First-principles data

InAlAsSb in P3m1, (11-20) surface, 10.8 Å film by r2SCAN meta-GGA => electron affinity 3.98 eV